Calculated properties

amorphous ErNbO4/Si3Ge interface; r2SCAN with hybrid band edges (remark: a learned potential made the glass; this method failed its lab check; 4f levels left out); electron barrier height 0.602 eV
MnFe3 (P-6m2); DFT-r2SCAN; energy of the lowest plasmon mode 6.65 eV
Ge1 Y1 Zn1 (P6_3/mmc), hole carriers; HSE06 with spin–orbit coupling; Seebeck coefficient (1e+18 cm⁻³ doping, 300 K) -8 μV/K; Seebeck coefficient (1e+19 cm⁻³ doping, 300 K) -8 μV/K; Seebeck coefficient (1e+20 cm⁻³ doping, 300 K) -8 μV/K; Seebeck coefficient (1e+21 cm⁻³ doping, 300 K) -6 μV/K
Bi7 O18 Ta3 (C2/m), n-type carriers; DFT-HSE06; peak relaxation-time-normalized power factor at room temperature with S at least 100 μV K⁻¹ in absolute value 5.1 ×10¹⁰ W/(m K² s)
half-Heusler TiPtGe, hole carriers; HSE06 with spin–orbit coupling; max. power factor/τ (T = 300 K) 11 ×10¹⁰ W/(m K² s); max. power factor/τ (T = 600 K) 33 ×10¹⁰ W/(m K² s); max. power factor/τ (T = 900 K) 60 ×10¹⁰ W/(m K² s)
monoclinic HfO2, C_Hf, at the allowed chemical potentials that minimize its formation energy; r2SCAN with HSE06 band edges; E_f(q = -3, E_F = E_VBM) 15.51 eV; E_f(q = -4, E_F = E_VBM) 20.26 eV
Au1 Nb8 Se20 (C2/m), 197Au Mössbauer spectrum; r2SCAN+rVV10; QS(Au) 2.64 mm/s; electric field gradient V_zz at Au 24.5 ×10²¹ V/m²; EFG asymmetry parameter η at the Au site 0.30
ordered In0.125Ga0.875As (F-43m), Sn_In; r2SCAN with HSE06 band edges (remark: further charges may be stable); (+1/0) defect level above the top of the valence band 1.05 eV
MnFe14Co (Cmmm); r2SCAN with spin–orbit coupling; Co orbital moment for magnetization along the b axis 0.070 μB
Cu1 Ga4 Ir1 Sc2 (Amm2), 193Ir Mössbauer spectrum; DFT-r2SCAN; QS(Ir) 1.95 mm/s; electric field gradient V_zz at Ir 12.6 ×10²¹ V/m²; EFG asymmetry parameter η at the Ir site 0.18
Ba3Gd2IrO9 (P-3m1), 193Ir Mössbauer spectrum; DFT-r2SCAN; QS(Ir) 0.23 mm/s; electric field gradient V_zz at Ir 1.52 ×10²¹ V/m²; EFG asymmetry parameter η at the Ir site 0.00
ε1-Cu3Ge (Pmmn), neutral Ge vacancy, Ge-rich; DFT-r2SCAN (remark: ends as Cu on Ge's site, 4.5 Å from a vacancy of Cu); defect formation enthalpy ΔH_f 0.41 eV